cubic Cd2Si (Fm-3m) | r2SCAN+D3(BJ) | E_f 0.21 eV/atom
monoclinic LuYO3 (P2/m) | r²SCAN | total (electronic + ionic) dielectric constant 19.9
cubic ScAgCd2 (Fm-3m), +1.6% biaxial (111) strain at constant perpendicular cell length | HSEsol (remark: without LO-TO splitting) | highest phonon wavenumber at q = 0 (without LO–TO splitting) 213 1/cm
orthorhombic PdNi2AgSn2 (Cmmm) | HSE | theoretical bandgap energy 0.00 eV
hexagonal BaIr (P63/mmc) | r²SCAN | atomic volume 30.3 Å^3/atom
monoclinic Ag3As11 (Cm), +2% biaxial (001) strain at constant perpendicular cell length | MACE-MPA-0 (machine-learned potential) (remark: without LO-TO splitting) | highest phonon wavenumber at q = 0 (without LO–TO splitting) 234 1/cm
monoclinic ordered LaInSe2.5S0.5 (Cm) | r2SCAN+D3(BJ) | K0 34 GPa
cubic LiZrIrPb (F-43m) | mTASK | theoretical bandgap energy 1.70 eV
RuCu2Ag (F-43m) | DFT-LDA | lowest zone-center optical phonon frequency (negative if imaginary) 164.7 1/cm
chalcopyrite ZnGeAs2 (I-42d), (110) biaxial strain, ε = +2.4% | GGA-PBEsol | elastic strain energy 11.13 meV atom⁻¹ | mean biaxial stress (tension positive) 3.217 GPa
SnHfO3 (R3m) | BLYP | E_f -2.74 eV/atom
triclinic ordered HfTe0.5Se0.5S4 (P-1) | rVV10 | E_f -0.79 eV/atom